We ran r2SCAN+rVV10 on KCd4As3 (space group R-3m) and found that its D_calc is 5.73 g cm⁻³, its ΔE vs. competing phases is -27 meV/atom, its E_coh is 2.26 eV per atom and its N(EF) is 0.01 per eV per atom. We ran r2SCAN+rVV10 on MnFeAl (space group P4/nmm) and found that its D_calc is 5.76 g cm⁻³, its ΔE vs. competing phases is 48 meV/atom, its E_coh is 4.23 eV per atom and its N(EF) is 0.55 per eV per atom. When LiInS2 (space group Pna21) is calculated with r²SCAN, the D_calc is 3.37 g cm⁻³, the ΔE vs. competing phases is -63 meV/atom and the E_coh is 3.61 eV per atom. In the lab, it shows a density of 3.52 g/cm³ (single crystal, as-grown, yellowish). We ran r2SCAN+rVV10 on monoclinic Ag2In2Te3S (space group C2, No. 5) and found that its D_calc is 5.79 g cm⁻³, its ΔE vs. competing phases is 22 meV/atom and its E_coh is 3.15 eV per atom. We ran vdW-DF3-opt2 on Hf3B4 (space group Immm) and found that its D_calc is 11.90 g cm⁻³, its ΔE vs. competing phases is 21 meV/atom and its N(EF) is 0.34 per eV per atom. We ran r²SCAN on orthorhombic Sr2Ag5Al5 (space group Pmmm, No. 47) and found that its D_calc is 5.77 g cm⁻³, its ΔE vs. competing phases is 5 meV/atom, its E_coh is 3.28 eV per atom and its N(EF) is 0.37 per eV per atom. We ran r²SCAN on orthorhombic Ti2Pt3 (space group Cmcm, No. 63) and found that its D_calc is 14.51 g cm⁻³, its ΔE vs. competing phases is 15 meV/atom, its E_coh is 6.29 eV per atom and its N(EF) is 0.56 per eV per atom. We ran r²SCAN on rhombohedral Mg3Ir2In2 (space group R-3m, No. 166) and found that its D_calc is 8.71 g cm⁻³, its ΔE vs. competing phases is 19 meV/atom, its E_coh is 3.83 eV per atom and its N(EF) is 0.42 per eV per atom. We ran r²SCAN on Mn5Si3-type pentatitanium trisilicide and found that its D_calc is 4.38 g cm⁻³, its ΔE vs. competing phases is -38 meV/atom, its E_coh is 5.47 eV per atom and its N(EF) is 0.49 per eV per atom. As measured, it has a density of 4.26 g/cm³ (hexagonal). We ran r²SCAN on orthorhombic CdGaON (space group Pca21, No. 29) and found that its D_calc is 6.55 g cm⁻³, its ΔE vs. competing phases is 50 meV/atom and its E_coh is 3.79 eV per atom. When tetragonal LaY2Mg2 (space group I4/mmm, No. 139) is calculated with r²SCAN, the D_calc is 3.97 g cm⁻³, the ΔE vs. competing phases is 19 meV/atom, the E_coh is 3.20 eV per atom and the N(EF) is 0.99 per eV per atom. When monoclinic Lu4Al2O9 (LuAM) (space group P21/c, No. 14) is calculated with r²SCAN, the D_calc is 7.70 g cm⁻³, the ΔE vs. competing phases is 41 meV/atom and the E_coh is 7.00 eV per atom. When orthorhombic VW2B4 (space group Immm, No. 71) is calculated with r²SCAN, the D_calc is 11.79 g cm⁻³, the ΔE vs. competing phases is 32 meV/atom, the E_coh is 7.01 eV per atom and the N(EF) is 0.31 per eV per atom. We ran GGA-PBEsol on tetragonal ThCr2Si2C (space group P4/mmm, No. 123) and found that its D_calc is 8.07 g cm⁻³, its ΔE vs. competing phases is -105 meV/atom and its N(EF) is 0.69 per eV per atom. When orthorhombic MnRhSi (space group Pnma, No. 62) is calculated with r²SCAN, the D_calc is 7.40 g cm⁻³, the ΔE vs. competing phases is -86 meV/atom, the E_coh is 5.17 eV per atom and the N(EF) is 0.26 per eV per atom. We ran r2SCAN+D4 on orthorhombic Cd3I2 (space group Fddd, No. 70) and found that its D_calc is 5.27 g cm⁻³ and its ΔE vs. competing phases is 167 meV/atom.